DFT results

non-crystalline InGaZnO4 formed by cooling at 270 kelvin per picosecond, O atom (bonded to 2 In and 1 Zn; 2.88 Å from the defect) at an O vacancy (charge 0; the missing O was bonded to 2 In and 1 Ga; nearest metals In at 1.7 Å, In at 1.8 Å, Ga at 2.4 Å, Ga at 3.5 Å and In at 3.7 Å) by r2SCAN (remark: such values missed their lab check; a learned potential made the glass; includes a lasting rearrangement of the glass) -> ¹⁷O quadrupolar coupling constant C_Q -5.65 MHz, EFG asymmetry parameter η 0.68